First-principles data

Task: estimate the r2SCAN meta-GGA result for NbO4V in No. 119.
Answer: mean density of states in a window of roughly ±0.4 eV centred on E_F 0.335 states/eV per atom, spin polarization near E_F 85.62 % and maximum local spin moment 1.762 Bohr magnetons

Q: What does DFT-LDA give for CrFe4B2Si in I4/mcm?
A: The mean density of states in a window of roughly ±0.4 eV centred on E_F is 1.154 states/eV per atom, the spin polarization near E_F is -8.18 % and the maximum local spin moment is 0.767 Bohr magnetons.

Task: estimate the PW91 result for C4Ge2Si5Sn in No. 156.
Answer: mean density of states in a window of roughly ±0.4 eV centred on E_F 0.149 states/eV per atom

Q: What does optB88-vdW give for Fe4Mn3Pt in No. 123?
A: The mean density of states in a window of roughly ±0.4 eV centred on E_F is 1.392 states/eV per atom, the spin polarization near E_F is 18.88 % and the maximum local spin moment is 2.101 Bohr magnetons.